DFT results

| Crystal | Symmetry | Functional | Result |
|---|---|---|---|
| CaV2O4 | P21/c | r2SCAN+U | per-atom electron population of the occupied V(3d) states 3.1; V 3d-band center vs. VBM (occupied states) -2.32 eV; per-atom electron population of the occupied O(2p) states 5.1; O 2p-band center vs. VBM (occupied states) -4.23 eV |
| CsBr3 (caesium tribromide) | Pnma | r2SCAN+rVV10 | per-atom electron population of the occupied Cs(5p) states 6.0; Cs 5p-band center vs. VBM (occupied states) -6.58 eV; per-atom electron population of the occupied Br(4p) states 5.3; Br 4p-band center vs. VBM (occupied states) -1.50 eV |